First-principles data

[AM05] ZnTiZrN (P2/m, monoclinic) (remark: doubtful: it includes the strain energy of another functional's geometry): formation enthalpy = -1.10 eV/atom
[PBEsol] Hg2LiBSe4 (I-4, tetragonal): formation enthalpy = -0.37 eV/atom